Computed values

Task: estimate the r2SCAN+rVV10 result for BiXeF9 (P-1).
Answer: ΔHf -1.43 eV per atom

Q: What does r²SCAN give for SrNiCu2Ga4 (R-3m)?
A: The ΔHf is -0.30 eV per atom.

Q: What does r²SCAN give for BaFePu2N4 (Cmcm)?
A: The ΔHf is -1.13 eV per atom.

Task: estimate the r²SCAN result for MnNi6Zn2 (Fmmm).
Answer: ΔHf -0.13 eV per atom

Q: What does r²SCAN give for Li2H2Te (Immm)?
A: The ΔHf is -0.64 eV per atom.

Q: What does r2SCAN+U give for ZnCo3(P2O7)2 (P21/c)?
A: The ΔHf is -2.12 eV per atom.

Q: What does r²SCAN give for Sc2ZrFeCu2Al3 (Amm2)?
A: The ΔHf is -0.39 eV per atom.

Q: What does r2SCAN+rVV10 give for La6AsTe5 (C2/m)?
A: The ΔHf is -1.87 eV per atom.

Q: What does r2SCAN+rVV10 give for Cs4ZrO4 (P21/c)?
A: The ΔHf is -2.27 eV per atom.

Q: What does r²SCAN give for CsAgIrF6 (C2)?
A: The ΔHf is -1.94 eV per atom.

Q: What does r²SCAN give for Rh2PtSb (P4/mmm)?
A: The ΔHf is -0.28 eV per atom.

Task: estimate the r²SCAN result for CrMn3P4 (Pm).
Answer: ΔHf -0.55 eV per atom

Q: What does r2SCAN+rVV10 give for K3AcPu2Te6 (C2/m)?
A: The ΔHf is -1.55 eV per atom.

Task: estimate the r²SCAN result for MnScInS3 (Pnma).
Answer: ΔHf -1.34 eV per atom

Task: estimate the r2SCAN+rVV10 result for Zr2I3Cl3 (Amm2).
Answer: ΔHf -1.59 eV per atom

Task: estimate the r2SCAN+rVV10 result for C16H12O9 (P-1).
Answer: ΔHf -0.53 eV per atom

Task: estimate the r²SCAN result for NbRh2Zn (I4/mmm).
Answer: ΔHf -0.59 eV per atom

Q: What does r²SCAN give for Ni4SnSb12 (Im-3)?
A: The ΔHf is -0.07 eV per atom.

Task: estimate the r²SCAN result for Ti3Ni2Rh2 (C2/m).
Answer: ΔHf -0.58 eV per atom

Task: estimate the r²SCAN result for ZrIrZn (Cmcm).
Answer: ΔHf -0.81 eV per atom

Task: estimate the r2SCAN+rVV10 result for Cs2TlIn3I6 (C2/m).
Answer: ΔHf -0.93 eV per atom

Task: estimate the r²SCAN result for AgCu3Cl4 (I-42m).
Answer: ΔHf -0.56 eV per atom

Q: What does r²SCAN give for Ba8Mn3N8 (C2/m)?
A: The ΔHf is -0.76 eV per atom.

Task: estimate the r²SCAN result for SrCoRhAs2 (I-4m2).
Answer: ΔHf -0.75 eV per atom